Within BSE on r2SCAN, rhombohedral K2(NO3)I in R32, #155 is found to have an O K-edge linear dichroism of 7.186 Mb and a Bethe-Salpeter exciton binding energy Eb of the first O 1s absorption peak of 5.7 eV. rhombohedral ClO3F in R3m, #160 was studied in BSE on r2SCAN, where its O K-edge linear dichroism equals 4.149 Mb and its Bethe-Salpeter exciton binding energy Eb of the first O 1s absorption peak equals 5.8 eV. Within BSE on r2SCAN, tetragonal rubidium periodate (RbIO4) in I41/a, #88 is found to have an O K-edge linear dichroism of 0.366 Mb and a Bethe-Salpeter exciton binding energy Eb of the first O 1s absorption peak of 3.8 eV.